First-principles data

tetragonal MgZn2WN4 [#121]; GGA-PBEsol; bulk modulus K: 151 GPa
hexagonal Ti4N2AsSb [#187]; SevenNet-l3i5 (machine-learned potential) (remark: doubtful: it relaxed to a cell whose proportions differ from the given one's by over 8%); bulk modulus K: 134 GPa
tetragonal TiNbMn2 [#123]; PET-OMat-S (machine-learned potential); bulk modulus K: 183 GPa
Na2AuBr [Fm-3m]; PET-MAD-S 1.6 (machine-learned potential); bulk modulus K: 23 GPa
rhombohedral ordered GeTe0.75Se0.25 [#160]; GGA-PBEsol; bulk modulus K: 44 GPa
rhombohedral Cd3MnSe4 [#160]; GGA-PBEsol (remark: not the ground state); bulk modulus K: 53 GPa
Li4BaAs2 [R-3m]; PET-OMAD-S (machine-learned potential); bulk modulus K: 35 GPa
monoclinic CaYLiS3 [#12]; SevenNet-l3i5 (machine-learned potential); bulk modulus K: 59 GPa